Simulation summary

When TaVNb<sub>2</sub>C<sub>2</sub>N<sub>2</sub> [Pm, No. 6] (1:1 superlattice) is calculated with DFT (PBEsol), the average distance from Ta to its 6 nearest neighbors is 2.197 Å and the average distance from V to its 6 nearest neighbors is 2.153 Å.

We ran DFT (PBE) on TaNbAsP [Pmm2] (1 + 1 superlattice) and found that its average distance from Ta to its 6 nearest neighbors is 2.589 Å.

We ran DFT (PBE) on Sc<sub>2</sub>TaNbO<sub>8</sub> [Cmmm, No. 65] (1:1 superlattice) and found that its average distance from Ta to its 6 nearest neighbors is 2.011 Å.

We ran DFT (PBE) on TaWSiGe [Pmm2, No. 25] (2:2 superlattice) and found that its average distance from Ta to its 6 nearest neighbors is 2.679 Å.

We ran r2SCAN+D3(BJ) on TaNbW2S4Se4 [Pm] (1 + 1 superlattice) and found that its average distance from Ta to its 6 nearest neighbors is 2.510 Å and its average distance from Nb to its 6 nearest neighbors is 2.515 Å.

When ordered Ta<sub>0.5</sub>Nb<sub>0.5</sub>N [Imm2, No. 44] (1:1 superlattice) is calculated with DFT (PBE), the average distance from Ta to its 6 nearest neighbors is 2.230 Å.

We ran DFT (PBE) on Ta3Nb3As2P4 [Pmm2] (2 + 2 superlattice) and found that its average distance from Ta to its 6 nearest neighbors is 2.572 Å.

When HfZrTaNbSe8 [Pm] (2 + 2 superlattice) is calculated with r2SCAN+D3(BJ), the average distance from Ta to its 6 nearest neighbors is 2.606 Å and the average distance from Nb to its 6 nearest neighbors is 2.616 Å.